crystal, space group, method, remark, result
Pm-3m LaCd(110) on Pmc21 ScAlN2(110) [wurtzite (10-10)], -, r2SCAN+rVV10, -, minimum atom–atom distance between film and substrate 2.30 Å; interface dipole potential step ΔV 0.884 eV
CeO2(111) on Cu2MgSiSe4(010), -, r2SCAN+rVV10 with HSE06 band edges, -, VBO (CeO2 relative to Cu2MgSiSe4) -1.93 eV; CBO (CeO2 relative to Cu2MgSiSe4) -0.567 eV
Ta(100)/rhombohedral Ga2O3(01-12) interface, -, r2SCAN+rVV10 with HSE06 band edges, this method failed a lab check: a barrier's change between two metals on one substrate, n-type barrier height 0.635 eV; p-type barrier height 4.00 eV
MnCo3Ge2, P-3m1, r²SCAN, -, minimal coincident interface area (MCIA) with InP(001) at 2% tolerance 227 Å²; lattice mismatch strain with the InP(001) substrate at the best simple match 3.9 %
Cmcm NbB(001) on P-1 Ca2V2O7(001), -, r2SCAN+rVV10 with HSE06 band edges, this method failed a lab check: a barrier's change between two metals on one substrate, n-type barrier height 0.692 eV; p-type barrier height 3.82 eV
a-Al2O3 covered by Fe3Hf, -, r²SCAN, a learned potential made the glass; this method failed a lab check: effective work function on HfO₂, metal gate effective work function 3.91 eV
"Im-3m Li(110) on P4/mmm MnAl(201), fit 4", -, r2SCAN+rVV10, -, work of separation W_sep 1.77 J/m²; minimum atom–atom distance between film and substrate 2.61 Å; junction contact potential -1.15 eV
ZrSi2/InGaP2(001) contact, -, r²SCAN, -, specific interfacial energy -0.549 J/m²